{"compound": "slab model of the orthorhombic Pbcn ZrO2 (010) surface (free-standing, 8 cation layers)", "system": "indexing cell: 5.0 × 5.6 × 5.2 Å, adsorbates: none", "method": "one-shot HSE06 on r2SCAN+rVV10 orbitals and geometries", "remark": "this method missed its lab check; the Pbcn crystal isn't quite a minimum; it may have no barrier to the lower form; only metastable; the k-mesh can miss a band edge", "mean bulk-based ionization potential (IP) of the top and bottom surfaces [eV]": 5.91}
{"compound": "BiSbTe3", "space_group": "P2/m, #10", "system": "Ti(i), atomically ordered alloy, growth limit most favourable to defect formation, titanium chemical potential of -2.07 eV measured from the element", "method": "r2SCAN+rVV10 with HSE06 band edges", "remark": "an unsure finite-size correction; a lower state may be missing; the defect may not keep this charge in a larger cell; not checked against measurements", "energy of formation for net charge -1 with the electron chemical potential at the VBM [eV]": 3.16, "energy of formation for net charge -2 with the electron chemical potential at the VBM [eV]": 4.04}
{"compound": "hydrogenated amorphous silicon, with 10% H (modelled as H12Si108)", "system": "reaction Si-Si + HCl → Si-Cl + H-Si of one molecule with one Si-Si bond, at one 2.43 Å bond picked for a low product, with the attacked Si bonded to 4 Si, and the leaving Si to 4 Si at angles of 62°, 91° and 119° to the bond, in the product", "method": "r2SCAN+rVV10", "remark": "a learned potential made the glass; the molecule falls apart with no barrier", "QTAIM charge of the attacked Si center [e]": 0.14, "Bader charge on the leaving Si atom [e]": 0.70, "q_Bader(Cl of the molecule) [e]": -0.80, "net Bader charge on the transferring H [e]": -0.62}
{"compound": "H interstitial near the amorphous Al2O3/monolayer WSe2 interface", "system": "4.8 Å from interface 1 in a-Al2O3, bonded to 1 O for q = +1 and to 2 Al for q = -1", "method": "r2SCAN+rVV10", "remark": "one site in one model; shallow levels aren't counted; includes a wider rearrangement of the stack; its depth differs with its charge", "stable charge state with the Fermi level at the VBM of monolayer WSe2 [e]": 1, "ground-state defect charge q with εF at the monolayer WSe2 conduction-band minimum [e]": -1}
{"compound": "HCHO* → CH2* + O* on Rh(111) with 2.5 nm⁻² of preadsorbed N,N'-dimethylacetamidinate", "system": "1.57 nm² cell, Me-amd: N,N'-dimethylacetamidinate", "method": "harmonic transition-state theory on optB88-vdW//rev-vdW-DF2", "remark": "the same calculation in rev-vdW-DF2 missed its lab check on clean surfaces' barriers; any barrier to entering the layer is left out", "log10 γ (reaction probability per gas-phase collision with the surface, no blocking by the layer, 300 °C)": -3.3}
{"compound": "Y/Ta co-substituted Pca2₁ HfO2 (Y on 6.25% of cation sites, Ta on 6.25% of cation sites)", "system": "film orientation (001), +2% biaxial strain, single quasi-random Hf28Y2Ta2O64 supercell, lowest unconstrained path located for switching 32 formula units", "method": "HSE06 on r2SCAN+rVV10 geometries", "theoretical VBM–CBM gap (at the transition state) [eV]": 5.5}
{"compound": "P", "space_group": "Cmce, #64", "system": "A17 structure with a shortest and b longest, pulled along [100], remaining stresses zero", "method": "optB88-vdW", "true tensile stress at 15% strain [GPa]": 12.4, "true tensile stress at 17.5% strain [GPa]": 14.1, "true tensile stress at 20% strain [GPa]": 15.7}
{"compound": "non-crystalline In–Ga–Zn oxide with [In]:[Ga]:[Zn] = 2:3:1", "system": "O atom (bonded to 2 In and 1 Zn; 3.67 Å from the defect) at an O vacancy holding two H (charge +2; as one H on metal and a hydroxyl; the missing O was bonded to 1 In, 2 Ga and 1 Zn; nearest metals Ga at 1.8 Å, Ga at 2.3 Å, In at 2.4 Å, Zn at 2.8 Å and Ga at 3.4 Å)", "method": "HSE06 on r2SCAN geometries", "remark": "such values missed their lab check; a learned potential made the glass", "¹⁷O quadrupolar coupling constant C_Q [MHz]": 7.34}
{"compound": "amorphous indium-zinc oxide (2:1 In:Zn)", "system": "In atom (bonded to 6 O; 3.81 Å from the defect) at interstitial H (charge -1; as H on metal; nearest metals Zn at 1.7 Å, In at 1.9 Å, Zn at 2.8 Å, Zn at 3.0 Å and Zn at 3.4 Å)", "method": "LAK on r2SCAN geometries", "remark": "such values missed their lab check, which had only other elements; a learned potential made the glass; usually not the lowest form at this charge; includes a lasting rearrangement of the glass", "C_Q (e²qQ/h) of ¹¹⁵In [MHz]": -169}
{"compound": "amorphous indium-gallium oxide (1:1 In:Ga)", "system": "O atom (bonded to 2 In and 1 Ga; 2.46 Å from the defect) at an O vacancy with one H 3.3 Å away (charge -1; as H on metal; the missing O was bonded to 1 In and 2 Ga; the metals nearest to the vacant site are In at 1.5 Å, Ga at 1.7 Å, Ga at 2.7 Å, Ga at 3.5 Å and In at 3.7 Å)", "method": "r2SCAN meta-GGA", "remark": "not checked against measurements; a learned potential made the glass; metals trap two of the electrons, and in HSE06 such forms are almost never as stable as charge +1; without the cell's charged background, about 0.2 eV higher per unit of positive charge; with the core hole its sign may differ", "initial-state O 1s core-level binding energy shift relative to the O average in the defect-free film [eV]": -0.54, "initial-state chemical shift of the O 1s XPS binding energy from the same atom's defect-free value [eV]": -0.10}
{"compound": "F on Sb's site in free-standing monolayer antimonene (buckled honeycomb)", "method": "r2SCAN+rVV10", "remark": "the carrier is lower when delocalised; the same atoms are lower as another defect; such values missed their lab check", "transition level ε(+/0) measured from the VBM [eV]": -0.50, "transition level ε(+/0) measured down from the CBM [eV]": 2.00, "ε(+1/0) vs. vacuum [eV]": -5.57}
{"compound": "InGaZnO4 with an amorphous structure", "system": "reaction Zn-O + H2 → Zn-H + H-O of one molecule with one Zn-O bond, at a representative 1.99 Å Zn–O bond, attacked Zn coordinated by 4 O, leaving O by 3 Zn and 1 In at 107°, 108° and 126° to the bond", "method": "PBE0-D3(BJ) on r2SCAN+rVV10 geometries", "remark": "not checked against measurements; a learned potential made the glass; the search is unsure in glasses with a metal", "insertion energy of the intact molecule from the gas phase to a site beside the bond in the empty glass [eV]": 0.76}